DFT results

Q: What does GW (G0W0@r²SCAN) give for tetragonal MgCdHg2Se4 (I-42m) (+1.6% strain applied along the [100] axis)?
A: The calculated band gap is 1.06 eV.